1. potassium dysprosium bismuth selenide (K2DyBiSe4) (P2/m): r2SCAN+rVV10 energy of formation -1.49 eV per atom
2. iron cobalt aluminum silicide (Fe2Co4AlSi) (R-3m): r²SCAN interband ε2 (0.5 eV) 21, interband ε2 (0.75 eV) 12, interband ε2 (1 eV) 4.3, interband ε2 (1.25 eV) 2.3, interband ε2 (1.5 eV) 5.2, interband ε2 (2 eV) 33
3. At2Ca7H12 (P-6): r²SCAN mean Bader basin volume (Ca) 13.8 Å³, mean Bader basin volume (H) 11.9 Å³, mean Bader basin volume (At) 39.2 Å³
4. Ca2ZnBi2 (Cmc21): r2SCAN+rVV10 distance to the next valence band 0.07 eV
5. LuNaP2S6 (P-1): r²SCAN energy above hull 0.0 meV/atom, cohesive energy 4.04 eV/atom, density 3.37 g/cm³
6. Y5Ir2O12 (C2/m): r²SCAN nearest neighbours (Ir–O) 1.95 Å, nearest neighbours (Y–O) 2.29 Å
7. O5SiSrTi (C2/c): r2SCAN shifted to the HSE06 gap onset of direct absorption at 1 per μm 4.67 eV, computed onset above band gap 0.15 eV, onset of direct absorption at 10 per μm 4.78 eV, direct absorption at 589 nm 0.00 per μm, efficiency of an ideal solar cell 0.5 μm thick by direct absorption 0.0 %
8. manganese chromium selenide (Mn3CrSe6) (R3): r²SCAN mean Bader basin volume (Mn) 11.4 Å³, mean Bader basin volume (Cr) 11.0 Å³, mean Bader basin volume (Se) 27.3 Å³
9. chromium fluoride (CrF2) (P2_1/c): r2SCAN+U shifted to the HSE06 gap onset of direct absorption at 1 per μm 4.01 eV, computed onset above band gap 0.27 eV, onset of direct absorption at 10 per μm 5.14 eV, direct absorption at 589 nm 0.00 per μm, efficiency of an ideal solar cell 0.5 μm thick by direct absorption 0.0 %
10. Br4I2PaRb2 (I4/mmm): HSE computed least direct gap 3.32 eV
11. F2Li5O8P2V (P2_1/c): r2SCAN+U shifted to the HSE06 gap onset of direct absorption at 1 per μm 5.21 eV, computed onset above band gap 1.60 eV, onset of direct absorption at 10 per μm 5.27 eV, direct absorption at 589 nm 0.00 per μm, efficiency of an ideal solar cell 0.5 μm thick by direct absorption 0.1 %
12. Cu2Fe5O24P6 (P-1): r2SCAN+U energy above hull 0.0 meV/atom, density 3.96 g/cm³
13. strontium lanthanum iron oxide (SrLa2Fe2O7) (I4mm): r2SCAN+U log moment slope with log volume 0.12, hydrostatic bulk modulus 162 GPa
14. strontium magnesium germanide (Sr3MgGe2) (Ibam): r²SCAN mean Bader basin volume (Sr) 23.7 Å³, mean Bader basin volume (Mg) 8.6 Å³, mean Bader basin volume (Ge) 54.5 Å³
15. Mg3RuPd2Ga3 (P-62m): r²SCAN (remark: metallic, and in good metals electrons carry most of the heat) bulk over shear modulus 2.49, longitudinal sound speed 4.87 km/s, transverse sound speed 2.49 km/s, mean sound speed 2.79 km/s, Debye temperature 329 K, minimum lattice thermal conductivity 0.86 W/(m K)
16. La11Co4Ga9 intermetallic (Cmmm): r²SCAN energy of formation -0.44 eV per atom